r²SCAN with a full core hole predicts that an O atom (neighbours Ga at 1.86 Å (which has 5 O), Ga at 1.92 Å (5 O), In at 2.24 Å (5 O)) in a-In-Ga-O (cation ratio In:Ga = 3:1) (defect-free, quenched sample 6, 1 eV broadening, energy scale calibrated to ZnO's measured peak) (remark: not checked against measurements; a learned potential made the glass) has a peak cross-section of the O K-edge absorption (1st of 3 peaks) of 1.09 Mb, a peak cross-section of the O K-edge absorption (2nd of 3 peaks) of 0.61 Mb and a peak cross-section of the O K-edge absorption (3rd of 3 peaks) of 0.58 Mb.
r²SCAN with a full core hole predicts that an O atom (neighbours Zn at 1.86 Å (which has 4 O), Zn at 1.90 Å (4 O), Zn at 1.90 Å (4 O)) in a-In-Zn-O (cation ratio In:Zn = 1:2) (defect-free, quenched sample 6, 1 eV broadening, energy scale calibrated to ZnO's measured peak) (remark: not checked against measurements; a learned potential made the glass) has a peak cross-section of the O K-edge absorption (1st of 3 peaks) of 0.90 Mb, a peak cross-section of the O K-edge absorption (2nd of 3 peaks) of 0.77 Mb and a peak cross-section of the O K-edge absorption (3rd of 3 peaks) of 0.55 Mb.
LAK with a full core hole on r²SCAN geometries gives an O atom (neighbours Ga at 1.83 Å (which has 4 O), Zn at 1.91 Å (4 O), Zn at 1.94 Å (3 O); 3.03 Å from the defect) at an O vacancy (charge 0; the missing O was bonded to 1 Ga and 2 Zn; nearest metals Ga at 1.5 Å, Zn at 1.6 Å, Zn at 1.8 Å, Zn at 2.9 Å and Zn at 3.8 Å) in a-Ga-Zn-O (cation ratio Ga:Zn = 1:1) (1 eV broadening, energy scale calibrated to ZnO's measured peak) (remark: not checked against measurements; a learned potential made the glass) a peak cross-section of the O K-edge absorption (the only peak) of 0.99 Mb.
r²SCAN with half a core hole gives an O atom (neighbours Ga at 1.82 Å (which has 4 O), In at 2.11 Å (5 O), In at 2.18 Å (5 O); 3.09 Å from the defect) at an O vacancy (charge 0; the missing O was bonded to 2 In and 1 Ga; nearest metals Zn at 1.5 Å, Ga at 1.8 Å, In at 2.2 Å, In at 2.4 Å and In at 3.7 Å) in amorphous indium gallium zinc oxide with an atomic ratio of In:Ga:Zn = 1:2:1 (1 eV broadening, energy scale calibrated to ZnO's measured peak) (remark: not checked against measurements; a learned potential made the glass) a peak cross-section of the O K-edge absorption (1st of 2 peaks) of 0.84 Mb and a peak cross-section of the O K-edge absorption (2nd of 2 peaks) of 1.20 Mb.
r²SCAN with a full core hole predicts that an O atom (neighbours Ga at 1.83 Å (which has 4 O), Zn at 1.88 Å (4 O), In at 2.15 Å (6 O)) in amorphous indium gallium zinc oxide with an atomic ratio of In:Ga:Zn = 1:4:1 (defect-free, quenched sample 8, 1 eV broadening, energy scale calibrated to ZnO's measured peak) (remark: not checked against measurements; a learned potential made the glass) has a peak cross-section of the O K-edge absorption (1st of 4 peaks) of 1.08 Mb, a peak cross-section of the O K-edge absorption (2nd of 4 peaks) of 0.96 Mb, a peak cross-section of the O K-edge absorption (3rd of 4 peaks) of 0.99 Mb and a peak cross-section of the O K-edge absorption (4th of 4 peaks) of 0.40 Mb.
r²SCAN with half a core hole gives an O atom (neighbours Ga at 1.89 Å (which has 5 O), Ga at 1.90 Å (4 O), In at 2.18 Å (5 O)) in a-In-Ga-O (cation ratio In:Ga = 2:1) (defect-free, quenched sample 1, 1 eV broadening, energy scale calibrated to ZnO's measured peak) (remark: not checked against measurements; a learned potential made the glass) a peak cross-section of the O K-edge absorption (1st of 3 peaks) of 1.07 Mb, a peak cross-section of the O K-edge absorption (2nd of 3 peaks) of 1.34 Mb and a peak cross-section of the O K-edge absorption (3rd of 3 peaks) of 0.45 Mb.
r²SCAN with half a core hole predicts that the mean spectrum of 64 random O atoms in reduced-density amorphous InGaZnO4 (ρ = 5.24 g cm⁻³) (defect-free, 1 eV broadening, energy scale calibrated to ZnO's measured peak) (remark: not checked against measurements; a learned potential made the glass) has a peak cross-section of the O K-edge absorption (the only peak) of 1.00 Mb.
r²SCAN with half a core hole predicts that an O atom (neighbours Ga at 1.83 Å (which has 4 O), Zn at 2.07 Å (4 O), In at 2.16 Å (6 O), In at 2.29 Å (6 O)) in amorphous indium gallium zinc oxide with an atomic ratio of In:Ga:Zn = 1:1:2 (defect-free, quenched sample 8, 1 eV broadening, energy scale calibrated to ZnO's measured peak) (remark: not checked against measurements; a learned potential made the glass) has a peak cross-section of the O K-edge absorption (1st of 4 peaks) of 0.98 Mb, a peak cross-section of the O K-edge absorption (2nd of 4 peaks) of 1.61 Mb, a peak cross-section of the O K-edge absorption (3rd of 4 peaks) of 0.82 Mb and a peak cross-section of the O K-edge absorption (4th of 4 peaks) of 0.38 Mb.
r²SCAN with half a core hole predicts that an O atom (neighbours Ga at 1.85 Å (which has 4 O), Zn at 1.91 Å (4 O), In at 2.23 Å (5 O), In at 2.24 Å (6 O); 3.13 Å from the defect) at an O vacancy (charge +2; the missing O was bonded to 1 In and 2 Ga; nearest metals Ga at 1.7 Å, Ga at 2.2 Å, In at 2.3 Å, Zn at 3.1 Å and In at 3.3 Å) in amorphous indium gallium zinc oxide with an atomic ratio of In:Ga:Zn = 2:1:1 (1 eV broadening, energy scale calibrated to ZnO's measured peak) (remark: not checked against measurements; a learned potential made the glass; includes a lasting rearrangement of the glass) has a peak cross-section of the O K-edge absorption (1st of 6 peaks) of 0.78 Mb, a peak cross-section of the O K-edge absorption (2nd of 6 peaks) of 1.00 Mb, a peak cross-section of the O K-edge absorption (3rd of 6 peaks) of 1.17 Mb, a peak cross-section of the O K-edge absorption (4th of 6 peaks) of 0.68 Mb, a peak cross-section of the O K-edge absorption (5th of 6 peaks) of 0.67 Mb and a peak cross-section of the O K-edge absorption (6th of 6 peaks) of 0.46 Mb.
LAK with a full core hole on r²SCAN geometries gives an O atom (neighbours Ga at 1.88 Å (which has 4 O), Zn at 1.97 Å (4 O), Zn at 2.02 Å (4 O), Zn at 2.42 Å (5 O)) in amorphous Ga-Zn oxide (Ga:Zn = 1:2) (defect-free, quenched sample 7, 1 eV broadening, energy scale calibrated to ZnO's measured peak) (remark: not checked against measurements; a learned potential made the glass) a peak cross-section of the O K-edge absorption (1st of 3 peaks) of 0.99 Mb, a peak cross-section of the O K-edge absorption (2nd of 3 peaks) of 0.81 Mb and a peak cross-section of the O K-edge absorption (3rd of 3 peaks) of 0.63 Mb.
r²SCAN with a full core hole predicts that an O atom (neighbours Ga at 1.87 Å (which has 4 O), Ga at 1.92 Å (4 O), Ga at 1.92 Å (4 O); 2.08 Å from the defect) at an O vacancy (charge +2; the missing O was bonded to 4 Ga; nearest metals Ga at 2.0 Å, Ga at 2.1 Å, Ga at 2.3 Å, Ga at 2.4 Å and Ga at 3.6 Å) in amorphous Ga-Zn oxide (Ga:Zn = 5:1) (1 eV broadening, energy scale calibrated to ZnO's measured peak) (remark: not checked against measurements; a learned potential made the glass) has a peak cross-section of the O K-edge absorption (the only peak) of 1.54 Mb.
r²SCAN with a full core hole predicts that the mean spectrum of 8 random O atoms in amorphous Ga-Zn oxide (Ga:Zn = 1:5) (defect-free, quenched sample 3, 1 eV broadening, energy scale calibrated to ZnO's measured peak) (remark: not checked against measurements; a learned potential made the glass) has a peak cross-section of the O K-edge absorption (the only peak) of 1.04 Mb.